Simulation summary

According to PET-OMat-S (machine-learned potential), As2 K3 Na2 Rb1 (P3m1) (-2% strain applied along the [11-20] axis) has a lowest Γ-point phonon frequency excluding acoustic modes (imaginary reported as negative) of 47.31 cm^-1.

According to DFT (PBEsol), rhombohedral KNbO<sub>3</sub> (R3m) (-1% biaxial strain in the (0001) plane) has a lowest Γ-point phonon frequency excluding acoustic modes (imaginary reported as negative) of 174.8 cm^-1, an average electronic part of the relative permittivity of 5.604, a long-wavelength refractive index n<sub>∞</sub> averaged over polarisation directions of 2.367 and an optical birefringence (extraordinary minus ordinary) of -0.068. In the lab, unstrained KNbO3 (Amm2) shows an electronic permittivity of 4.69 and a refractive index of 2.2912 (single crystal, at 600 nm). In the lab, unstrained KNbO3 (orthorhombic, Amm2) shows a size of the birefringence of 0.1323 (single crystal, at 1064 nm).

According to optPBE-vdW, KNaOsO4 (I-4) has a lowest Γ-point phonon frequency excluding acoustic modes (imaginary reported as negative) of 105.2 cm^-1.

According to r2SCAN meta-GGA, Na2ZnSiS2Se2 (Fmm2) (+1.2% biaxial strain in the (010) plane) has a lowest Γ-point phonon frequency excluding acoustic modes (imaginary reported as negative) of 68.08 cm^-1, an average electronic part of the relative permittivity of 4.289 and a long-wavelength refractive index n<sub>∞</sub> averaged over polarisation directions of 2.071.

According to Stillinger-Weber (force field), Cd<sub>4</sub>Zn<sub>2</sub>SeS<sub>3</sub>Te<sub>2</sub> (C2) (-4.5% biaxial strain in the (001) plane, other dimensions held) has a lowest Γ-point phonon frequency excluding acoustic modes (imaginary reported as negative) of 79.08 cm^-1.

According to MACE-MPA-0 (machine-learned potential), Pb2Zn2S3Te (Pm) has a lowest Γ-point phonon frequency excluding acoustic modes (imaginary reported as negative) of 34.35 cm^-1.

According to rev-vdW-DF2, GaAl<sub>3</sub>AsSb<sub>3</sub> (Amm2) has a lowest Γ-point phonon frequency excluding acoustic modes (imaginary reported as negative) of 37.50 cm^-1.

At the r2SCAN+D3(BJ) level, H<sub>3</sub>F<sub>2</sub> (P1) (at 3 GPa) shows a lowest Γ-point phonon frequency excluding acoustic modes (imaginary reported as negative) of 59.43 cm^-1.